| crystal | space group | theory | result |
|---|---|---|---|
| Cr1 Se1 Te1 | P3m1 | r²SCAN+rVV10 | exfoliation energy per unit area 23.3 meV/Å²; exfoliation energy per atom 88 meV per atom; Fermi-level DOS of the isolated layer 0.36 per eV per atom; work function difference ΔΦ between the two faces of the monolayer 0.61 eV; monolayer total magnetic moment 2.6 μB per formula unit |
| NpCl2F2 | P-1 | r²SCAN+rVV10 | exfoliation energy per unit area 12.3 meV/Å²; exfoliation energy per atom 45 meV per atom; IE (monolayer) 7.59 eV; electron affinity (EA) of a single layer 6.04 eV |
| Br4 Na1 Y1 | P2/m | r²SCAN+rVV10 | exfoliation energy per unit area 10.3 meV/Å²; exfoliation energy per atom 52 meV per atom; IE (monolayer) 7.64 eV; electron affinity (EA) of a single layer 3.79 eV |
| Br1 Cl1 O1 Pa1 | R3m | r²SCAN+rVV10 | exfoliation energy per unit area 14.7 meV/Å²; exfoliation energy per atom 46 meV per atom; work function difference ΔΦ between the two faces of the monolayer 0.16 eV; monolayer total magnetic moment 1 μB per formula unit |
| C13H11CdNO7 | P-1 | r²SCAN+rVV10 | exfoliation energy per unit area 23.6 meV/Å²; exfoliation energy per atom 40 meV per atom; interlayer binding energy without relaxation of the isolated layer 30.6 meV/Å²; IE (monolayer) 5.94 eV |
| ordered Sr1.5Ca0.5Pd | C2/m | r²SCAN+rVV10 | exfoliation energy per unit area 46.3 meV/Å²; exfoliation energy per atom 210 meV per atom; Fermi-level DOS of the isolated layer 0.63 per eV per atom; single-layer work function Φ 2.80 eV; vertical distance between the top and bottom atoms of a layer 5.15 Å |
| niobium triselenide (NbSe3) | P21/m | r²SCAN+rVV10 | exfoliation energy per unit area 26.9 meV/Å²; exfoliation energy per atom 62 meV per atom; Fermi-level DOS of the isolated layer 0.32 per eV per atom; single-layer work function Φ 4.79 eV; vertical distance between the top and bottom atoms of a layer 6.15 Å |
| Cr1 Mn3 S8 | R-3m | r²SCAN+rVV10 | exfoliation energy per unit area 19.4 meV/Å²; exfoliation energy per atom 61 meV per atom; interlayer binding energy for an energetically more favourable stacking 20.1 meV/Å²; Fermi-level DOS of the isolated layer 0.19 per eV per atom; work function difference ΔΦ between the two faces of the monolayer 0.01 eV |